Simulation summary

Compound & Symmetry & System & Method & Remark & Result \\
\hline
Sc$_{2}$InN$_{3}$ & Immm & (001) plane strained biaxially by -1.2% & PET-OMAD-S (machine-learned potential) & without LO-TO splitting & highest zone-center phonon frequency 553 cm⁻¹ \\
HfZrTi$_{2}$O$_{8}$ & C222 & - & r2SCAN & - & lattice constant a 5.507 Å; lattice constant b 10.11 Å; lattice constant c 5.507 Å; density 5.343 g/cm³; mean distance to the nearest neighbour 1.985 Å; shortest distance from Hf to its first shell of neighbours 2.015 Å \\
InAl$_{2}$N$_{2}$As & P3m1 & - & r2SCAN & - & formation energy -0.46 eV per atom \\
FeO2 & Fd-3m & - & vdW-DF2 & - & net magnetic moment 0.67 μB per atom \\
Zr$_{3}$Ge$_{3}$N$_{8}$ & R3 & (0001) plane strained biaxially by -2% & GLLB-SC & - & theoretical band gap 4.00 eV \\
Fe$_{3}$Co$_{3}$Zn$_{2}$C$_{2}$ & P4mm & - & PBE & doubtful: it includes the strain energy of another functional's geometry & formation energy 0.00 eV per atom \\
vacancy-ordered double perovskite cesium hexaiodotellurate & - & - & PBE & without LO-TO splitting & highest zone-center phonon frequency 152 cm⁻¹ \\
Mn3Pb2O9 & Cc & - & PBE+U & - & formation energy -1.52 eV per atom \\
yttrium platinum bismuthide & F-43m & - & PBEsol & without LO-TO splitting & highest zone-center phonon frequency 164 cm⁻¹ \\
alpha-tungsten(VI) oxide & P4/nmm & - & LAK & - & shear modulus (Hill average) 91.19 GPa; Young's modulus (Hill average) 228.9 GPa; energy relative to the Pm-3m structure -44.61 meV/atom \\
RuCu3 & Fm-3m & - & r2SCAN & - & density of states within about 0.2 eV of the Fermi level 0.742 states/eV per atom; mean Fermi velocity 2.613 10⁵ m/s; spin polarisation near the Fermi level -66.29 %; largest spin moment on one atom 1.520 μB \\
HfSnSe2S2 & - & sheet & PBE & doubtful & work function 6.05 eV \\
hexagonal-diamond Ge & P63/mmc & - & r2SCAN & - & lowest optical phonon at the zone centre (negative if imaginary) 56.69 cm⁻¹ \\
TaNbO$_{5}$ & Pmn2$_{1}$ & (001) plane strained biaxially by -3% & LDA & - & mean electron effective mass 0.43 electron masses \\
Rb2HgCrF6 & Fm-3m & - & r2SCAN & - & density of states within about 0.2 eV of the Fermi level 0.900 states/eV per atom; spin polarisation near the Fermi level 60.23 %; largest spin moment on one atom 2.452 μB \\
Pd2SnGe & Pmn21 & -1% uniaxial strain along [100] & PET-OMat-S (machine-learned potential) & - & energy relative to the unstrained cell 0.226 meV/atom; uniaxial stress, positive in tension -0.401 GPa \\
WMo$_{2}$Ni$_{2}$ & C2/m & - & PBE & - & density of states within about 0.2 eV of the Fermi level 0.683 states/eV per atom \\
hafnium nitride bromide & - & sheet & PET-MAD-S 1.6+D3(BJ) (machine-learned potential) & - & mean in-plane Young's modulus of the sheet 132.5 N/m \\
YScIn2N4 & Cm & -1% biaxial strain in the (100) plane & r2SCAN & - & lattice constant a 11.05 Å; lattice constant b 3.294 Å; lattice constant c 5.653 Å; density 6.858 g/cm³; mean distance to the nearest neighbour 2.288 Å; shortest distance from N to its first shell of neighbours 2.231 Å \\
HfMoCSi & R3m & - & PET-MAD-S 1.6 (machine-learned potential) & - & formation energy -0.47 eV per atom \\
C15 CaPt$_{2}$ & - & - & RPBE & - & theoretical band gap 0.00 eV \\
InGaNSb & P3m1 & - & PBE+D4 & - & volume 21.9 Å³ per atom \\
InGaSb$_{2}$ & Cm & - & PET-OMAD-S (machine-learned potential) & - & bulk modulus 44 GPa \\
LaBiAl2O6 & I-42m & - & AM05 & doubtful: it includes the strain energy of another functional's geometry & formation energy -2.71 eV per atom \\
α-gallium(III) oxide & R-3c & (0001) plane strained biaxially by +3% & PBEsol & doubtful & energy relative to the unstrained cell 22.58 meV/atom \\
Si7Ge & P-43m & -2.4% biaxial strain in the (001) plane & HSE06@PBE & - & theoretical smallest direct gap 0.741 eV \\
alpha-cadmium sulphate & Pmn2$_{1}$ & - & r2SCAN & without LO-TO splitting & highest zone-center phonon frequency 1140 cm⁻¹ \\
SnSi$_{5}$Ge$_{6}$ & Pm & -1.6% [100] uniaxial strain & r2SCAN & - & hole mass (harmonic mean over directions) 0.156 m_e; energy relative to the unstrained cell 2.700 meV/atom; uniaxial stress, positive in tension -2.327 GPa \\
GaAlSb$_{2}$ & P3m1 & - & PET-OMAD-S (machine-learned potential) & - & volume 28.8 Å³ per atom \\
Zn$_{2}$SSe & Cm & - & HSE06@PBE & - & theoretical band gap 2.70 eV \\
monoclinic zirconium dioxide & P2$_{1}$/c & +1.2% [100] uniaxial strain & rigid-ion Morse (force field) & - & energy relative to the unstrained cell 1.341 meV/atom; uniaxial stress, positive in tension 3.054 GPa \\
AuZn$_{2}$ & I4/mmm & +1.5% [110] uniaxial strain & PBEsol & without LO-TO splitting & highest zone-center phonon frequency 179 cm⁻¹ \\